A Hf_{Al} center in alpha-Al2O3 (No. 167) (charge 0, spin 1/2, about C3 symmetry, nucleus: Al with 6 O at 1.84 to 1.97 Å, 3.62 Å from the atom with the most spin, mean of 3 alike) was studied in PBEsol on HSE06 geometries (remark: the isotropic part lacks core polarization), where its isotropic ²⁷Al hyperfine coupling a equals 11.1 MHz and its axial ²⁷Al hyperfine coupling b (A∥ = a + 2b) equals 0.27 MHz.

gaseous AlH(OEt)⁻ (singlet, anion of: ethoxohydridoaluminium) was studied in ωB97X-D3(BJ), where its Hirshfeld charge on the Al atom equals -0.26 e, its Hirshfeld charge on the lone H on the central Al equals -0.27 e and its Hirshfeld charge on the ethoxo ligand equals -0.47 e.

The reaction O-H* + ZrCp(NMe2)3 → O-Zr(C5H5)(NMe2)2* + HNMe2 (with further changes of bonds; ZrCp(NMe2)3 = (cyclopentadienyl)tris(dimethylamido)zirconium) on a-SiO2 (4.1 OH/nm²) (at a gas pressure of 10 Pa, in a 1.45 nm² simulation cell) was studied in transition-state theory on HSE06-D3(BJ)//r²SCAN+rVV10 (remark: r2SCAN+rVV10 missed its lab check on sticking probabilities; an upper limit; no saddle was found; one patch of a glass that a learned potential made; other bonds change too; the slab has a lower form), where its log10 of the net rate per site in s⁻¹, ignoring competing reactions (150 °C) equals 4.2, its log10 of the net rate per site in s⁻¹, ignoring competing reactions (250 °C) equals 4.1, its log10 of the net rate per site in s⁻¹, ignoring competing reactions (350 °C) equals 4.1 and its log10 of the net rate per site in s⁻¹, ignoring competing reactions (450 °C) equals 4.1.

Within a collision-limit estimate on ωB97M(2)//PBE0-D3(BJ), the gas-phase reaction TaO(NEt2)3 → TaO(NEt2)2 + NEt2 (remark: not checked against measurements) is found to have a log10 of an upper bound on the high-pressure rate constant in s⁻¹ (200 °C) of -22.0, a log10 of an upper bound on the high-pressure rate constant in s⁻¹ (300 °C) of -14.5 and a log10 of an upper bound on the high-pressure rate constant in s⁻¹ (400 °C) of -9.2.

Within PBEsol, Al-substituted rutile TiO2 (8-f.u. supercell, 2 Al_Ti, 1 oxygen vacancy) (most energetically favorable configuration examined, (101) film with -2% biaxial misfit strain, symmetry P1, ideal rutile parent-cell axes) (remark: the same calculation in r2SCAN+rVV10 missed its lab check; r2SCAN+rVV10 missed a lab check of how strain shifts anatase's soft mode; undoped rutile TiO2 comes out much too soft) is found to have a soft-mode frequency along a of 148 cm-1, a soft-mode frequency along b of 264 cm-1, a soft-mode frequency along c of 123 cm-1, a soft-mode share of the ionic permittivity along a of 0.10, a soft-mode share of the ionic permittivity along b of 0.12 and a soft-mode share of the ionic permittivity along c of 0.12.

Within HSE06 on r²SCAN geometries, Hg substituting for Zn at the I2 intrinsic stacking fault on (0001) in hexagonal ZnO (No. 186) (in the q = 0 charge state) (remark: not checked against measurements) is found to have a segregation energy (on the site nearest the fault plane, negative if bound) of -0.078 eV.

zinc blende AlN with Er on 33.3% of the cation sites (stress-free, one quasi-random Al32Er16N48 cell) was studied in LDA (remark: not checked against measurements), where its lattice constant a equals 4.598 Å.

the gas-phase reaction Sc(OiPr)3 + NH3 → Sc(NH2)(OiPr)2 + iPrOH was studied in CCSD(T)//PBE0-D3(BJ) (remark: not checked against measurements; the saddle lies below the separated products; the reactants first form a complex; the barrier from the reactants' complex may be much higher), where its activation enthalpy at 298 K (one step, from separated reactants) equals -36.0 kJ/mol.